formula  symmetry  system  theory  remark  result
4H-SiC  P6_3mc, no. 186  boron on the silicon site adjacent to a silicon vacancy  r2SCAN  B_Si–v_Si(-4) may not be converged; B_Si–v_Si can rearrange into a lower defect; v_Si can rearrange into a lower defect  binding energy (positive = bound) for B_Si^{-} + V_Si^{3-} -> (B_Si-V_Si)^{4-} -0.87 eV
wurtzite GaN  -  magnesium on the gallium site adjacent to a native gallium interstitial  HSE06  Mg_Ga–Ga_i(+2) has rearranged away from the named sites  binding energy (positive = bound) for Mg_Ga^{-} + Ga_i^{3+} -> (Mg_Ga-Ga_i)^{2+} 3.97 eV
bixbyite Y2O3  -  aluminum on the yttrium site adjacent to calcium on the yttrium site  HSE06  -  binding energy (positive = bound) for Al_Y^{+} + Ca_Y^{-} -> (Al_Y-Ca_Y)^{0} 0.50 eV; binding energy (positive = bound) for Al_Y^{0} + Ca_Y^{-} -> (Al_Y-Ca_Y)^{-} 0.11 eV
InGaZnO4  P2/m, no. 10  aluminum on the gallium site adjacent to silicon on the gallium site, alloy in an ordered configuration  r2SCAN  -  binding energy (positive = bound) for Al_Ga^{0} + Si_Ga^{+} -> (Al_Ga-Si_Ga)^{+} 0.05 eV